Simulation summary

Formula; Symmetry; Case; Method; Remark; Result; experiment
GeWZr; Ima2, No. 46; -; RPBE; -; E_form -0.13 eV/atom; -
Cd2Hg2S3Te; P3m1, No. 156; -; optB88-vdW; -; atomic volume 28.7 Å^3/atom; -
ordered Hf0.25Ti0.75Si; Pm, No. 6; +2.4% biaxial strain in the (001) plane, other dimensions held; PET-OMat-S (machine-learned potential); -; "E(ε) − E(0) 18.78 meV atom⁻¹; average in-plane normal stress (+ tensile, − compressive) 7.654 GPa"; -
SrAu2; P6/mmm; -; PW91; -; E_form -0.78 eV/atom; -
S4TaZr; P2/m, No. 10; -; SevenNet-0 (machine-learned potential); doubtful: it includes the strain energy of another functional's geometry; E_form -1.23 eV/atom; -
BiSbSeTe2; P1, No. 1; +4.5% shear strain between [100] and [001]; r2SCAN+D3(BJ); -; "E(ε) − E(0) 4.916 meV atom⁻¹; tangential stress 1.044 GPa"; -
Al; -; -; DFT (PBEsol); -; compression modulus 83 GPa; bulk modulus 70 GPa
Ag5Pt3; Pm, No. 6; -; DFT (PBEsol); -; E_form 0.01 eV/atom; -
Ga2LaO6Y; P-3m1, No. 164; on the lattice of LaYLu2O6; HSE06@PBE; -; theoretical min. direct gap 2.926 eV; -
MnSn3Te4; Pm-3m, No. 221; -; SevenNet-0 (machine-learned potential); "not the ground state; without LO-TO splitting"; highest phonon wavenumber at q = 0 (without LO–TO splitting) 62 cm^-1; -
Hf2LaNaO6; I-42m, No. 121; +2% uniaxial strain along [001]; DFT (PBEsol); -; "unit-cell edge length a 5.603 Å; lattice parameter c 8.401 Å; density 7.743 g/cm³; average nearest-neighbor distance 2.164 Å; minimum distance from O to its nearest neighbors 2.055 Å; largest O–ligand distance in the first coordination shell 2.100 Å"; -
Cr5N6Ta; Cm, No. 8; no spin; r2SCAN meta-GGA; -; electronic density of states near the Fermi level (within about 0.4 eV) 0.676 states/eV per atom; -
ordered Cd0.875Hg0.125Se; P3m1, No. 156; -; Stillinger-Weber (force field); -; frequency of the lowest Γ-point optical mode (negative values denote imaginary frequencies) 24.21 cm^-1; -
C3GeSi3Sn; Pm, No. 6; -; PBE+D3(BJ); doubtful: it includes the strain energy of another functional's geometry; E_form 0.23 eV/atom; -
LaO4RbTi; I4mm, No. 107; -; DFT (PBE); doubtful: it includes the strain energy of another functional's geometry; E_form -2.84 eV/atom; -
HfMoPt8; P-1, No. 2; +1.2% uniaxial strain along [001]; DFT (PBEsol); -; atomic volume 15.4 Å^3/atom; -
K2O6WZr; P4/mmm, No. 123; at 3 GPa; DFT (PBE); -; atomic volume 13.4 Å^3/atom; -
AsBaFZn; P4/nmm, No. 129; -2.4% uniaxial strain along [100], other dimensions held; r2SCAN meta-GGA; -; "E(ε) − E(0) 4.582 meV atom⁻¹; uniaxial tensile stress (negative in compression) -2.936 GPa"; -
CuLiSn; P63/mmc, No. 194; -; MACE-MPA-0 (machine-learned potential); without LO-TO splitting; highest phonon wavenumber at q = 0 (without LO–TO splitting) 322 cm^-1; -
AgF2Li; Cm, No. 8; -; DFT (PBEsol); -; "unit-cell edge length a 10.57 Å; lattice parameter b 2.856 Å; lattice parameter c 10.03 Å; density 5.526 g/cm³; average nearest-neighbor distance 2.048 Å; angle β between the conventional lattice vectors a and c 114.5 deg"; -
RbAu5; P6/mmm; on the lattice of BaAu5; DFT (PBE); -; electronic density of states near the Fermi level (within about 0.2 eV) 0.230 states/eV per atom; -
ordered W0.5Mo0.5S2; -; ultrathin sheet, -0.75% biaxial strain in its plane; DFT (PBEsol); -; EA 4.00 eV; -
Fe4O7RbSb; P63mc, No. 186; -; r2SCAN meta-GGA; -; total magnetic moment per atom 0.00 Bohr magnetons per atom; -
Pb3Sb; Pmmm, No. 47; -; PET-OMat-S (machine-learned potential); doubtful: it relaxed to a cell whose proportions differ from the given one's by over 8%; atomic volume 31.0 Å^3/atom; -